{"compound": "CaSnTe2", "space_group": "P4/mmm", "method": "DFT (PBEsol)", "lowest optical phonon at the zone centre (negative if imaginary) [cm⁻¹]": 25.35}
{"compound": "KClF2", "space_group": "R-3m", "method": "DD-RSH-CAM", "calculated band gap [eV]": 9.16}
{"compound": "Pb₇SnS₈", "space_group": "No. 123", "method": "PET-OMat-S (machine-learned potential)", "bulk modulus [GPa]": 51}
{"compound": "HfRh", "space_group": "No. 63", "method": "WC", "density of states within about 0.2 eV of the Fermi level [states/eV per atom]": 0.600, "mean Fermi velocity [10⁵ m/s]": 4.213}